First-principles data

Compound, Space group, System, Method, Remark, Result
WO3, P21/c, Pt on the W site (PtW), DD-RSH-CAM, "spin-orbit coupling matters here, and is left out; less sure for a partly filled d or f shell", charge-state transition level (−/2−) referenced to the VBM 2.37 eV; charge-state transition level (−/2−) under the CBM 1.49 eV; charge-state transition level (2−/3−) referenced to the VBM 3.12 eV; charge-state transition level (2−/3−) under the CBM 0.74 eV
monoclinic HfO2, -, "Al-S pair (AlHf–SO), charge 0, spin 1/2, on the O site with 3 Hf at a mean 2.08 Å, about C1 symmetry, nucleus: Hf with 7 O at 2.08 to 2.24 Å and 1 S at 3.02 Å, 3.02 Å from the atom with the most spin", r2SCAN on HSE06 geometries, this charge is never the stable one, integrated spin magnetization in the atom's Voronoi volume -0.007 electrons
"F/Si(100)-(2×1) (two F per dimer, one on each atom)", -, "one impact of a neutral 25 eV H atom, normal incidence, aimed 0.1 Å from the highest Si atom, on a line passing 0.59 Å from an F 1.5 Å above the top and 0.10 Å from an Si at the top, slab at 0 K, at the moment of greatest force on the projectile", r2SCAN molecular dynamics, "the pseudopotentials make the closest collision's repulsion too low; one trajectory, not a mean", projectile–nearest Si distance 0.74 Å; kinetic energy E_kin of the bombarding particle 4.64 eV
GaAl3P4, P-43m, "Au interstitial (Au_i), atomically ordered alloy", DD-RSH-CAM, -, dNN(Au–P) at q = +1 2.47 Å; dNN(Au–P) at q = -1 2.31 Å
amorphous InGaZnO4, -, "reaction Ga-O + H2O → Ga-OH + H-O of one molecule with one Ga-O bond, at one 1.91 Å bond picked for a low transition state, with the attacked Ga bonded to 5 O, and the leaving O to 2 Ga and 1 In at angles of 104° and 105° to the bond, before the molecule comes", r2SCAN+rVV10, a learned potential made the glass, net atomic charge on the attacked Ga (Bader) 1.94 e; Bader effective charge of the departing O atom -1.28 e
4H-SiC, P63mc, "Si on C's site next to interstitial H, on the hexagonal site of C, net spin 1 μB at charge 0 and 0 μB at charge -1, in a metastable form at charge -1", r2SCAN, one charge is never the lowest (negative U); such values missed their lab check, emission bandwidth at 0 K for hole capture by a center of charge -1 0.45 eV
pre-reactive complex in the gas-phase reaction of RhF6 with (CH3)2NNH2 forming Rh(CH3N(CH3)NH)F5 and HF, -, quartet state, ωB97X-D3(BJ), -, r_H–F (bond formed during the reaction) 1.79 Å; MBO(H–F) for the bond formed during the reaction 0.07
H-passivated Ge(001)-(2×1), -, "reaction Si2H6(g) + H* → SiH3* + SiH4(g) (exchange with a surface group; the molecule's Si atom gives one of its own H atoms to the leaving group, and takes the surface's) at a surface Sn atom next to Ge, 2.56 nm² simulation cell", HSE06-D3(BJ)//r2SCAN+rVV10, not checked against measurements, "energy of adsorption before reaction, with negative values for bound states -0.53 eV; energy of the separated products relative to the separated reactants -0.54 eV; ΔE_rxn from the separated reactants to the adsorbed products, prior to desorption -0.80 eV; energy required to desorb the gaseous product 0.27 eV"
C, Fd-3m, "substitutional Cl (ClC), total magnetic moment 2 μB for q = -1 and 1 μB for q = -2", r2SCAN + one-dimensional multiphonon theory with HSE06 coupling, "the carrier changes its orbital on the way; one charge would lose its carrier to a band; such values missed their lab check badly, and real capture can be far faster", "direct non-radiative multiphonon capture cross-section for electrons at 300 K, defect initially in charge state -1 4e-24 cm²"
bilayer of a-ZrO2 on top of a-Al2O3, -, "O vacancy (charge 0; 1.1 Å into the amorphous Al2O3 from the interface; nearest its centre are Al at 1.5 Å, Al at 1.7 Å and Zr at 2.0 Å) in a stack", PBEsol on HSE06 geometries, atoms' shifts narrowly missed their lab check; one small model of the interface, initial-state O 1s core-level shift (CLS) in binding energy due to the defect for a single atom at 2.7 Å from its centre (lower in value of 2 inequivalent sites there) -0.47 eV; defect-induced O 1s XPS binding energy shift in the initial-state approximation for the one atom of the higher-valued of 2 types located 2.7 Å from the center of the defect 0.00 eV; defect-induced initial-state O 1s core-level shift for one atom 2.8 Å from the defect center 0.03 eV; initial-state O 1s core-level shift (CLS) in binding energy due to the defect for a single atom at 2.9 Å from its centre (lower in value of 2 inequivalent sites there) -0.25 eV; defect-induced O 1s XPS binding energy shift in the initial-state approximation for the one atom of the higher-valued of 2 types located 2.9 Å from the center of the defect -0.14 eV; defect-induced initial-state Al 2p core-level shift for one atom 3.3 Å from the defect center -0.03 eV
La-for-Ru substitution in amorphous Ru70Ta30, -, unweighted average over sites, RPBE on r2SCAN geometries, not checked against measurements; a learned potential made the glass; some hops differ from the host atom's; only 1 site gave a value; sites were chosen for an easy hop of the host's atom, binding energy to a neighboring Ru vacancy (positive = attractive) 2.36 eV
rhombohedral LaAlO3, R-3c, interstitial Zn, HSE06, a lower state may be missing; a charge may not be stable; a further charge may be stable; this method missed its lab check, lowest value of q among the stable charge states -1 e
wurtzite AlN, P63mc, "Si on N's site, charge +1, 2 unpaired electrons, no free-carrier scattering, 1e20 defects/cm³, averaged over directions", r2SCAN + T-matrix and Boltzmann transport, this method missed its lab check on dopants that give free carriers; leaves out scattering by the defect's spin or reorientation, lattice thermal conductivity κL at 300 K in the mass-only approximation for defect scattering 307 W m-1 K-1
Si_C near the 4H-SiC(11-20)/SiO2 interface, -, "in 4H-SiC, d = 2.0 Å from interface 1, site CN = 4 (Si)", HSE06, one site in one model; includes a wider rearrangement of the stack; this method missed its lab check, vertical charge transition level (charge +2 to +1) above the valence-band maximum of 4H-SiC 1.29 eV; Franck-Condon shift in the final state of the +2 → +1 charge transition 0.56 eV; vertical charge transition level (charge +1 to +2) above the valence-band maximum of 4H-SiC 0.25 eV; Franck-Condon shift in the final state of the +1 → +2 charge transition 0.48 eV; ΔQ (+2/+1) 1.5 amu^½ Å
diffusion of the Si self-interstitial along the coincidence interface of Si-terminated CoSi2(111) with Ru(0001), -, "7:13 lattice match, 5.2° rotation, strains of 2% and 2% in Ru", PBEsol, "the same calculation in r2SCAN missed its lab check; an idealized interface; metastable, as the host can rebuild around the defect; the defect's lowest form includes an antisite, and might come apart", "migration barrier in the easiest direction minus the bulk's, plus the segregation energy -2.05 eV"
gaseous MgCp(SiMe3)⁺, -, "doublet, cation of: (cyclopentadienyl)(trimethylsilyl)magnesium", ωB97X-D3(BJ), -, zero-point energy correction 5.335 eV
NH3-mediated Si–Ge bond hydrolysis in SiH(GeH3)(OH)–GeH3 (SiGe cluster model) in water, -, "3 additional explicit water molecules, 1 M etchant, associative mechanism", PBE0-D3(BJ)/SMD//B3LYP-D4, this method missed its lab check; ωB97M-V's barriers for Ge and SiGe are far above those from measured etch rates, "Δ‡G at 25 °C (greatest increase from the reactants or any preceding local minimum) 45.3 kJ mol⁻¹; log₁₀(k_TST/s⁻¹) per bond (25 °C, [etchant] = 1 M) 4.9"
zinc-blende InP, F-43m, "K on the In site (KIn), q = -2, K displaced from the lattice site after relaxation", r2SCAN, -, smallest eigenvalue of the on-site force-constant matrix of K 2.9 eV/Å²; intermediate principal value of the onsite force-constant tensor Φii of the potassium atom 2.9 eV/Å²; on-site IFC of K (stiffest axis) 6.0 eV/Å²
amorphous In-Ga-Zn oxide (In:Ga:Zn = 1:4:1), -, "Ga atom (bonded to 5 O; 3.65 Å from the defect) at an O vacancy with one H 2.0 Å away (charge -1; as H on metal; the missing O was bonded to 1 In and 2 Ga; the metals nearest to the vacant site are Ga at 1.5 Å, In at 1.6 Å, Ga at 2.3 Å, Ga at 3.3 Å and Zn at 3.6 Å)", HSE06 on r2SCAN geometries, "such values missed their lab check; a learned potential made the glass; metals trap two of the electrons, and in HSE06 such forms are almost never as stable as charge +1", ⁷¹Ga quadrupolar coupling constant C_Q 24.4 MHz
antiparallel SnS2/ZrS2 heterobilayer (SnS2 on top) sliding from AbC AcB to AbC BaC stacking, -, "stacking listed bottom to top, anions in uppercase, layers strained to a common in-plane lattice constant", optB86b-vdW, not checked against measurements; this method probably binds layers somewhat too strongly, "E_bind in the AbC AcB configuration 20.92 meV Å⁻²; interlayer sliding barrier, starting from the AbC AcB stacking 21.52 meV per unit cell; areal energy barrier to sliding, leaving the AbC AcB stacking configuration 1.853 meV Å⁻²; interlayer sliding barrier, starting from the AbC BaC stacking 7.92 meV per unit cell"
amorphous form of In2O3, -, "In atom (with a share of the trapped electrons; neighbours O at 2.08, 2.13, 2.17 and 2.59 Å; nearest metal In at 2.89 Å; 1.43 Å from the defect) at an O vacancy with one H 3.3 Å away (charge -1; as H on metal; the missing O was bonded to 3 In; the metals nearest to the vacant site are In at 1.4 Å, In at 1.9 Å, In at 2.3 Å, In at 3.1 Å and In at 3.8 Å)", LAK on r2SCAN geometries, "such values missed their lab check, which had only other elements; a learned potential made the glass; metals trap two of the electrons, and in HSE06 such forms are almost never as stable as charge +1", C_Q (e²qQ/h) of ¹¹⁵In 247 MHz; ηQ 0.76
amorphous phase of In-Ga-Zn-O with 5:1:6 cation stoichiometry, -, "O atom (bonded to 4 In; to 3 In without the defect; 2.74 Å from the defect) at an O vacancy holding two H (charge 0; as two H on metals; the missing O was bonded to 1 In and 2 Zn; nearest metals Zn at 1.9 Å, In at 2.1 Å, Zn at 2.1 Å, Zn at 2.8 Å and Zn at 3.0 Å)", r2SCAN, such values missed their lab check; a learned potential made the glass; includes a lasting rearrangement of the glass, oxygen-17 quadrupolar coupling C_Q 3.22 MHz; ηQ 0.13
S vacancy with added H near the interface of amorphous HfO2 on monolayer MoS2, -, d = 1.5 Å from interface 1 into ML MoS2, TASK, one site in one model; one charge is only metastable; the passivant doesn't stay bonded at the defect; its depth differs with its charge; the same calculation in HSE06 missed its lab check, defect level (-1/-2) above the valence band edge of monolayer MoS2 2.44 eV
Ru(CO)2 on O/Ru(0001) at an O precoverage of 9.8 atoms/nm², -, periodic surface cell of 1.02 square nanometres, optB88-vdW//rev-vdW-DF2, the same calculation in rev-vdW-DF2 missed its lab check on clean surfaces; a ligand is bound by another atom than usual, change in adsorption energy relative to the clean surface (positive = weaker binding) 0.82 eV
alpha-Al2O3, R-3c, "Os on Al's site, charge +2, spin 3/2, about C3 symmetry, nucleus: Al with 6 O at 1.80 to 2.07 Å, 2.9 Å from the atom with the most spin, mean of 3 alike", PBEsol on HSE06 geometries, -, aluminum-27 nuclear quadrupole coupling eQV_zz/h -3.47 MHz; integrated spin magnetization in the atom's Voronoi volume 0.006 electrons
gaseous Al2Cl6, -, name: aluminium trichloride dimer, G0W0@ωB97X-D3(BJ)//ωB97X-D3(BJ), not checked against measurements, "EB of occupied level 8 (numbered from the HOMO, degenerate levels grouped) 16.9 eV; EB of occupied level 9 (numbered from the HOMO, degenerate levels grouped) 25.3 eV; EB of occupied level 10 (numbered from the HOMO, degenerate levels grouped) 26.7 eV; EB of occupied level 11 (numbered from the HOMO, degenerate levels grouped) 27.4 eV"
"H atom transfer from adsorbed CH2OH to the Al-terminated Ni2Al3(10-11) surface, leaving HCHO*", -, -, harmonic transition-state theory on rev-vdW-DF2, this method missed its lab check on barriers, "decadic logarithm of the forward rate coefficient in s⁻¹ at 200 °C 8.6; decadic logarithm of the forward rate coefficient in s⁻¹ at 300 °C 9.3; decadic logarithm of the forward rate coefficient in s⁻¹ at 400 °C 9.8; log₁₀(k_−1/s⁻¹), reverse step, per site with θ = 1 for each reacting adsorbate, T = 300 °C 0.8"
hydroxylated hexagonal La2O3(0001) (10.0 OH/nm²), -, "Cl atom (bonded to Mo; accepting an H bond from O) of intact adsorbed MoO2Cl2, adsorption density 0.83 nm⁻²", HSE06 ΔSCF on r2SCAN+rVV10 geometries, "its lab check passed, but had no case like this; one of several forms of this termination; the surface is metastable, as it has a lower form; partly dissociated, with a bond stretched by over 18%; a bond of the surface opens; a little less sure, as it converged slowly", "Cl 2p3/2 BE (vs. E_vac of the adsorbate-free surface, one-point calibration to experiment) 202.18 eV"
Cd-alloyed rock-salt MgO containing 1 Cd in place of Mg per 16 formula units, -, "stress-free, space group Im-3m, pseudocubic axes a ≤ b ≤ c", PBEsol, not checked against measurements, a 4.251 Å; b-axis lattice constant 4.251 Å; c-axis length 4.251 Å; volume per f.u. 19.20 Å3
the reaction ZrI4* + AlI2* → AlI3* + ZrI3* on Al-terminated D023-ZrAl3(110), -, -, optB88-vdW//rev-vdW-DF2, "the same calculation in rev-vdW-DF2 missed its lab check; only an estimate, as no saddle converged; further bonds break past the saddle", activation energy Ea (reference: reactants adsorbed separately) 0.45 eV
bare wurtzite ZnO(10-10), -, "ordered monolayer of the thiol C11H25NS (R-SH → RS* + H*, R = 11-aminoundecyl, H* on a surface anion), packing density 2.98 molecules/nm², 1 per supercell", rev-vdW-DF2, this kind of calculation missed its lab check; such tilts were far too large, tilt angle of the tails relative to the surface normal 60 °
amorphous Ga-Zn oxide (Ga:Zn = 1:1), -, "O atom (bonded to 2 Ga and 1 Zn; 3.51 Å from the defect) at interstitial H (charge -1; as a hydroxyl; nearest metals Zn at 2.3 Å, Zn at 2.4 Å, Ga at 2.6 Å, Zn at 2.9 Å and Ga at 2.9 Å)", r2SCAN, such values missed their lab check; a learned potential made the glass; metals trap two of the electrons; includes a lasting rearrangement of the glass, oxygen-17 quadrupolar coupling C_Q 5.16 MHz; ηQ 0.32